crystal; space group; theory; photon energy at which the direct absorption coefficient reaches 1 μm⁻¹ [eV]; computed excess of the optical onset over the energy gap [eV]; photon energy at which the direct absorption coefficient reaches 10 μm⁻¹ [eV]; direct-transition absorption coefficient α(589 nm) [per μm]; ideal solar cell efficiency η (thickness L = 0.5 μm, direct absorption) [%]
CuMgCoF6; C2/c, No. 15; r2SCAN+U shifted to the HSE06 gap; 4.04; 0.79; 4.14; 0.00; 0.0
SrGa2Br8; C2/m, No. 12; r2SCAN+rVV10 shifted to the HSE06 gap; 4.40; 0.09; 4.99; 0.00; 0.0